Computed values

## Ga3AlN4 in #215, uniaxial strain ∥ [111]: +0.5%
DFT-PBE results
volume per atom: 11.5 Å³ per atom

## MgSnO2 in #129
SevenNet-l3i5 (machine-learned potential) results
volume per atom: 15.7 Å³ per atom